With r2SCAN+rVV10, we obtain for Ag3Bi2Cs3 (space group #166) a modulus of rigidity (G) of 7 GPa and a Young's modulus of elasticity of 20 GPa.

Calculations on KLa2NbO6 (space group #12) with r2SCAN yield a modulus of rigidity (G) of 47 GPa and a Young's modulus of elasticity of 122 GPa.

With r2SCAN, we obtain for Ga6Hf3Mn2 (space group #59) a modulus of rigidity (G) of 74 GPa and a Young's modulus of elasticity of 182 GPa.

With r2SCAN, we obtain for CZnZr3 (space group #63) a modulus of rigidity (G) of 77 GPa and a Young's modulus of elasticity of 192 GPa.

Calculations on Cu4SnGe (space group Cmcm) with r2SCAN yield a modulus of rigidity (G) of 48 GPa and a Young's modulus of elasticity of 128 GPa.

Measurements on CuLa2O4 (Cmce) find a shear modulus of 62.92 GPa (ceramic, corrected to zero porosity) and a Young's modulus of 152 GPa (ceramic, corrected to zero porosity). With r2SCAN, we obtain for T′-CuLa2O4 (space group #139) a modulus of rigidity (G) of 65 GPa and a Young's modulus of elasticity of 168 GPa.

With r2SCAN, we obtain for BiSnTi6 (space group #200) a modulus of rigidity (G) of 56 GPa and a Young's modulus of elasticity of 144 GPa.

Calculations on IrTiZr (space group #74) with r2SCAN yield a modulus of rigidity (G) of 83 GPa and a Young's modulus of elasticity of 216 GPa.